Computed values

We ran GGA-PBEsol on a substitutional Li impurity at the vanadium site (Li_V) in zircon-type scandium orthovanadate (1 out of 8) and found that its net spin moment of the cell is 4 μB and its largest spin moment on one atom is 0.724 μB.